r²SCAN+rVV10 run on wulfenite (PbMoO4) in I41/a, (001) surface, 9.0 Å film finished: γ_surf = 0.51 J/m2
PBE run on γ-TiCu in P4/nmm, (110) surface, 6.6 Å film finished: γ_surf = 1.83 J/m2
MACE-MPA-0 (machine-learned potential) run on rutile MoO2 in P42/mnm, (001) surface, 6.4 Å film (remark: doubtful: the cells may differ in a second way, such as a distortion that only some of them made, so their differences needn't come from the stated change) finished: γ_surf = 1.49 J/m2
PBEsol run on K3AuGe4 in Pmmn, (100) surface, 16.4 Å film finished: γ_surf = 0.35 J/m2